[r2SCAN+rVV10] HfN/ZnO/HfN stack in short circuit ((0001)-oriented wurtzite film, Hf-terminated (111) electrodes), monodomain film 8 cation layers thick, rock-salt-type HfN strained into registry with it (remark: not checked against measurements; an interface reacted): out-of-plane strain at the film center relative to bulk with the same in-plane lattice parameters = 0.0 %
[hybrid DFT (HSE06)] GaAlSb2 [P-4m2], C on Al's site, an ordered alloy (remark: a charge may not be stable; this method missed its lab check): lowest stable charge state = -1 e
[PBEsol on HSE06 geometries] 4H-SiC, Ga incorporated on the Si sublattice complexed with an O interstitial defect, 4H polytype, charge 0, spin 1/2, on the quasi-cubic site of Si, about Cs symmetry, nucleus: C with 4 Si at 1.86 to 1.90 Å, 2.83 Å from the atom with the most spin, mean of 2 alike: ¹³C isotropic hyperfine parameter a_iso = 19.0 MHz, dipolar ¹³C hyperfine coupling constant T (A∥ = a_iso + 2T) = 4.11 MHz, N↑ − N↓ in the atom's Voronoi cell = 0.040 electrons
[PBEsol ΔSCF on r2SCAN+rVV10 geometries] clean Ru(0001), N atom (bonded to H, C and Si; one of 2 alike) of intact adsorbed SiH2(NHtBu)2, adsorbate coverage of 0.63 per nm² (remark: not checked against measurements; at best metastable, as a reacted form is lower): core-level N 1s binding-energy shift (relative to N bonded to H, C and Si in gaseous SiH2(NHtBu)2, after adding the adsorbate-free surface's work function) = -0.65 eV
[r2SCAN+rVV10] a free-standing (001) film of 6 cation layers cut from polar orthorhombic (Pca21) Hf0.5Zr0.5O2, polar axis c, Hf and Zr in alternate planes, 1×2 cell, with 2 × (OH⁻ added on the positive face and H⁺ added on the negative face), doped with 1 N for O and 1 F for O per 53 Å² cell, dopants in the outermost cation layer at the polarization's negative face (remark: not checked against measurements; sensitive to the arrangement of H): change in the vacuum level difference across the slab relative to the undoped slab (positively polarised face minus negatively polarised face) = -0.84 eV
[hybrid DFT (HSE06)] near-interface Ga dangling bond with three As back-bonds at Al₂O₃/In₀.₅Ga₀.₅As(110), 1.2 Å into the In0.5Ga0.5As from interface 1, the upper (110) face of In0.5Ga0.5As against Al2O3, total charge 0, reaction: Ga• + H2 → Ga-H + H (remark: one path at one site in one model; not checked against measurements): reaction energy from isolated reactants to isolated products = 1.61 eV
[hybrid DFT (HSE06)] zinc-blende GaP [F-43m], Te on P's site next to a vacancy of P, charge +1, spin 1/2, about C1 symmetry, nucleus: Ga with 3 P at 2.36 to 2.44 Å and 1 Ga at 2.70 Å, 3.74 Å from the atom with the most spin (remark: this charge is never the stable one; the isotropic part lacks core polarization): ⁶⁹Ga A-tensor eigenvalue of least magnitude = 228 MHz, ⁶⁹Ga principal hyperfine coupling constant (second largest in magnitude) = 230 MHz, largest-magnitude principal value of the ⁶⁹Ga hyperfine tensor = 269 MHz
[r2SCAN molecular dynamics] bare monoclinic HfO2(-111), one impact of a neutral 50 eV Ne atom, incident along the normal, aimed at a point 0.1 Å from the highest Hf atom, on a line that passes 1.69 Å from O at the top and 0.10 Å from Hf 0.9 Å below the top, slab at 0 K, depths below the host's highest atom, negative above it (remark: the pseudopotentials make the closest collision's repulsion too high; the total energy wasn't well conserved; one trajectory, not a mean): ΔPE at 491.1 fs = 5.91 eV
[RPBE on rescaled PBEsol geometries] Pt [Fm-3m], (243) surface, unreconstructed, vicinal to (111) (remark: not checked against measurements): vacuum work function = 5.3 eV; vs experimental value: Pt (Fm-3m): work function 5.22 eV (photoelectric)
[hybrid DFT (HSE06)] θ-Al₂O₃ [C2/m], Hf incorporated on the Al sublattice complexed with Si incorporated on the Al sublattice, charge -1, spin 1/2, on the Al site with 4 O at a mean 1.77 Å and the Al site with 6 O at a mean 1.93 Å, about Cs symmetry, nucleus: Al with 6 O at 1.78 to 1.98 Å, 3.08 Å from the atom with the most spin, mean of 2 alike (remark: the isotropic part lacks core polarization): smallest-magnitude principal value of the ²⁷Al hyperfine tensor = 43.7 MHz, aluminum-27 A-tensor principal value ranked second by magnitude = 43.8 MHz, largest-magnitude principal value of the ²⁷Al hyperfine tensor = 48.9 MHz
[r2SCAN molecular dynamics] amorphous Si₂N₂O with 1.7 NH₂, 3.4 OH and 3.4 NH per nm², recoil ejection of H from the surface, 5.65 eV primary knock-on atom H in the topmost position, 1 H–N bond to the slab, directed along the normal toward vacuum, 1.18 nm² cell, 0 K, one simulation (remark: a learned potential made the glass): instantaneous restoring force experienced by H at time 1.74 fs = 5.30 eV/Å, instantaneous restoring force experienced by H at time 4.13 fs = 4.46 eV/Å, instantaneous restoring force experienced by H at time 8.95 fs = 0.58 eV/Å, instantaneous restoring force experienced by H at time 16.71 fs = -0.02 eV/Å, instantaneous restoring force experienced by H at time 24.72 fs = 0.00 eV/Å, instantaneous restoring force experienced by H at time 31.74 fs = 0.01 eV/Å
[DFT (r2SCAN)] S substituting for Al at the coincidence interface of Al-terminated θ-CuAl2(001) with N-terminated WC-type TaN(0001), substituting on the most open Al site, one solute atom per 1.08 nm², matched at 3:15 surface cells, rotated by 15°, TaN strained by 0.1% and -3.7% (remark: not checked against measurements; an idealized interface, with no sites tried inside the TaN): ΔE_seg from a substitutional site in bulk CuAl₂ (negative = attractive) = -0.49 eV
[r2SCAN+rVV10 + SOC] In adatom defect on a suspended 1T-PtS₂ monolayer (remark: such values missed their lab check): (+/0) donor level above the valence band = 1.38 eV, (+/0) donor level below the conduction band = 0.64 eV, position of the +1/0 defect transition level relative to E_vac = -5.22 eV
[HSE06 + transition-state theory with r2SCAN prefactors] H interstitial in 3:1:2 (In:Si:Zn) amorphous In-Si-Zn oxide, sample-averaged value (remark: a learned potential made the glass; the activation energy is too high, to judge by measurements on In-Ga-Zn oxides): log10 of the defect diffusivity in cm²/s, charge +1, 100 °C = -17.5, log10 of the defect diffusivity in cm²/s, charge +1, 200 °C = -14.1, log10 of the defect diffusivity in cm²/s, charge +1, 300 °C = -12.0, log10 of the defect diffusivity in cm²/s, charge +1, 400 °C = -10.4
[r2SCAN+rVV10] TMS-functionalized SiO₂(101) (α-cristobalite, 2.4 OTMS and 2.4 OH per nm²), loss peak (mostly the antisymmetric C-H stretch of CH3 bonded to Si) in the infrared difference spectrum (after less before, reacting groups only, field normal to the surface, 20 cm-1 line width) of the step O-H* + HfCl4 → O-HfCl3* + HCl, cell area 1.6 nm² (remark: such values missed their lab check in r2SCAN+rVV10; one of several forms of this termination; the product may have lower forms): ω_harm = 3098 1/cm
[TASK] O vacancy near the o-Hf₀.₅Zr₀.₅O₂(100)/a-Al₂O₃ interface, distance to interface 2 = 3.9 Å, in a-Al₂O₃, Al coordination number 3 (remark: one site in one model; shallow levels aren't counted; a nearby site is lower; a lower state of another sort isn't counted; includes a wider rearrangement of the stack; a lower structure may be missing): stable charge state with the Fermi level at the VBM of orthorhombic Hf₀.₅Zr₀.₅O₂ = 2 e, most stable charge state for E_F at the conduction band minimum of orthorhombic Hf₀.₅Zr₀.₅O₂ = 0.00 e
[LAK on r2SCAN geometries] InGaZnO₄ in the amorphous state, H atom (neighbours Ga at 1.61 Å (which has 3 O), Zn at 2.16 Å (4 O), In at 2.26 Å (5 O); nearest O at 2.42 and 2.67 Å) at an O vacancy holding one H (charge 0; as H on metal; the missing O was bonded to 1 In, 2 Ga and 1 Zn; nearest metals Ga at 1.8 Å, Zn at 2.1 Å, In at 2.3 Å, Ga at 2.4 Å and In at 3.3 Å) (remark: a learned potential made the glass; it may ionize in a larger cell; this form is never the stable one in HSE06): site-projected s spin magnetisation (PAW sphere) = 0.002 electrons
[harmonic transition-state theory on rev-vdW-DF2] CoCl₂* dissociation to CoCl* and Cl* on the Co/Si-terminated CoSi(100) surface with 13.7 preadsorbed Si atoms per nm², surface cell area 1.17 nm² (remark: this method missed its lab check on clean surfaces' barriers; it may split as it lands; the saddle has no imaginary mode on a rigid slab): log10 of the forward rate constant in s⁻¹ at 200 °C = 11.9, log10 of the forward rate constant in s⁻¹ at 300 °C = 12.0, log10 of the forward rate constant in s⁻¹ at 400 °C = 12.1
[hybrid DFT (HSE06)] a Ga vacancy with added 2 H near the interface of Al2O3 on GaN(0001), 3.4 Å into the GaN from interface 1, the Ga face, (0001), of GaN against Al2O3 (remark: one site in one model): total spin magnetization in charge state +4 = 1 μB, highest Hirshfeld atomic spin density, on N, q = +4 = 0.44 μB
[G0W0@ωB97X-D3(BJ)//ωB97X-D3(BJ)] gaseous WS, name: tungsten monosulfide (remark: not checked against measurements; a ground state's spin is unsure): binding energy of occupied level 7, counted from the highest, with levels of like energy grouped = 20.9 eV
[HSE06 ΔSCF on r2SCAN+rVV10 geometries] hydroxylated (010) face of beta-Ga₂O₃ bearing 5.8 terminal and 5.8 bridging OH groups per square nanometer, N atom (in NH2; bonded to 2 H, and to Ga of the surface; accepting an H bond from O) of the adsorbed product of the step OH* + NH3 → NH2* + H2O, adsorbate coverage of 0.73 per nm² (remark: not checked against measurements; the product may have lower forms): ΔBE(N 1s) vs. gas-phase NH₃ (reference N bonded to 3 H) = -2.35 eV
[B3LYP-D4/C-PCM] aqueous-phase hydrolysis of the Si-O linkage by H₃O⁺ in the SiF₃-OSi(OH)₃ cluster representing SiO₂, explicit solvation by 4 further H2O, 1 mol dm⁻³ etchant, by an associative mechanism (remark: this method missed its lab check; probably too high, as the hydronium must stay beside the bond): Gibbs free energy at 25 °C of the upper point relative to the lower point (points taken from the ωB97M-V barrier) = 41.3 kJ/mol
[optB86b-vdW on r2SCAN geometries] W₂C [P-31m], Ca diffusing by the vacancy mechanism, substitutional on the W site, paired with V_W (remark: the same calculation in r2SCAN missed its lab check): extrinsic diffusion activation energy (fixed vacancy concentration) = 2.96 eV
[RPBE on rescaled r2SCAN geometries] NiSi [Pnma], C-O pair (both atoms off-center substitutionals on Ni sites), MnP prototype, 96 sites in the supercell, d = 2.54 Å, site distance 2.65 Å, common host neighbours: 1, 4 Si around C, 3 Si around O (remark: not checked against measurements; may include binding to the vacancies beside the guests; the interaction reaches far, so further shells and periodic images may matter): binding energy (positive for attraction) = 1.351 eV